Calculations on Ir2Si on top of Si(110), with Pt segregation with r2SCAN yield an energy per unit interface area of -0.56 J m-2. With r2SCAN, we obtain for Ti5Si3 on diamond(110) an energy per unit interface area of 3.37 J m-2. With r2SCAN, we obtain for YSe on top of In2AsP(110) an energy per unit interface area of -0.16 J m-2. With r2SCAN, we obtain for ScGa on top of 3C-SiC(110) an energy per unit interface area of 1.38 J m-2.